{"formula": "3C-SiC", "case": "P(Si)", "xc": "HSE06 + a hydrogenic model with r²SCAN's band mass", "remark": "this method missed its lab check", "transition level above valence band (+1/0) [eV]": 2.19, "transition level below conduction band (+1/0) [eV]": 0.04, "experiment": "SiC (4H, P63mc): defect level below the conduction band = 93 meV, or 0.093 eV (for P, donor, deeper of two levels); SiC (6H, P63mc): defect level below the conduction band = 0.085 eV (for P, donor, shallower of two levels)"}
{"formula": "an adatom of Si on free-standing monolayer 2H-MoS2", "xc": "r²SCAN+rVV10 with spin–orbit coupling", "remark": "such values missed their lab check", "transition level above valence band (0/-1) [eV]": 2.18, "transition level below conduction band (0/-1) [eV]": -0.45, "transition level relative to the vacuum level (0/-1) [eV]": -3.94}
{"formula": "monoclinic HfO2", "sg": "P21/c", "case": "F on O's site next to interstitial F, in its lowest form at each charge", "xc": "DD-r²SCAN", "remark": "not checked against measurements", "transition level above valence band (0/-1) [eV]": 6.19, "pressure coefficient of the transition level's height above the valence band (0/-1) [meV/GPa]": 25, "pressure coefficient of the transition level's depth below the conduction band (0/-1) [meV/GPa]": -18}
{"formula": "vanadium atom replacing one tungsten atom in a freestanding 2H-phase WSe2 monolayer biaxially stretched by 2%", "xc": "rev-vdW-DF2", "remark": "such values missed their lab check", "transition level above valence band (0/-1) [eV]": 0.46, "transition level below conduction band (0/-1) [eV]": 0.91, "transition level relative to the vacuum level (0/-1) [eV]": -4.95}
{"formula": "InGaZnO4", "sg": "#10", "case": "F(O)–Li(Zn), with its cations ordered, in its lowest form at each charge", "xc": "HSE06", "remark": "not checked against measurements", "transition level above valence band (+2/+1) [eV]": 0.10, "pressure coefficient of the transition level's height above the valence band (+2/+1) [meV/GPa]": -29, "pressure coefficient of the transition level's depth below the conduction band (+2/+1) [meV/GPa]": 52}
{"formula": "tausonite (SrTiO3)", "case": "B(O)", "xc": "r²SCAN with HSE06 band edges + a hydrogenic model with r²SCAN's band mass", "remark": "an unsure finite-size correction; the host's gap is unsure", "transition level above valence band (+5/+4) [eV]": 3.31, "transition level below conduction band (+5/+4) [eV]": 0.02}
{"formula": "substitutional H on the N site (H_N) in freestanding monolayer h-BN", "xc": "r²SCAN+rVV10", "remark": "such values missed their lab check", "transition level above valence band (+2/+1) [eV]": -1.02, "transition level relative to the vacuum level (+2/+1) [eV]": -7.07, "transition level above valence band (+1/0) [eV]": -0.19, "transition level relative to the vacuum level (+1/0) [eV]": -6.23, "transition level above valence band (0/-1) [eV]": 4.86, "transition level relative to the vacuum level (0/-1) [eV]": -1.18}
{"formula": "free-standing 1T-ZrS2 monolayer with Ti at the Zr site", "xc": "HSE06", "remark": "such values missed their lab check", "transition level above valence band (0/-1) [eV]": 1.71, "transition level below conduction band (0/-1) [eV]": 0.34, "transition level relative to the vacuum level (0/-1) [eV]": -5.39}